1. (001) zirconium germanate surface in I41/a, #88, thickness t = 10.5 Å: LAK (remark: doubtful: it includes the strain energy of another functional's geometry) surface energy σ 1.08 J/m2
2. TaSbO5 in Pm, F substituting for O (next to 2 Sb), 1 in 20: r²SCAN (remark: doubtful: it includes the strain energy of another functional's geometry) substitution energy E_sub -0.49 eV